DFT results

| crystal | case | theory | remark | s-projected atomic spin population (PAW sphere) [electrons] | on-site p spin magnetisation within the PAW radius [electrons] | spin-up minus spin-down d occupation in the atom's PAW sphere [electrons] |
|---|---|---|---|---|---|---|
| amorphous InGaZnO₄ | Zn atom (neighbours O at 1.98, 2.03, 2.07, 2.13 and 2.25 Å; nearest metal Ga at 3.02 Å; 2.31 Å from the defect) at interstitial H (charge 0; as H on metal; nearest metals Zn at 1.8 Å, Zn at 2.3 Å, In at 3.2 Å, Ga at 3.2 Å and In at 3.3 Å) | r²SCAN | a learned potential made the glass; the structure isn't a minimum in HSE06; this form is never the stable one in HSE06 | -0.003 | 0.000 | 0.012 |